DFT results

compound, space group, case, method, remark, result
orthorhombic SnAg2Se3, Fdd2, "Na-on-Ag substitution (site 1 of 3), 1 in 8", DFT (PBEsol), "doubtful: the k-points may have missed a band edge, or a crossing of bands", computed ε(lowest unoccupied) − ε(highest occupied) 0.023 eV
hexagonal InNb4C2Se, P-6m2, -, r2SCAN meta-GGA, -, length of lattice vector a 3.276 Å; cell parameter along the c axis 13.17 Å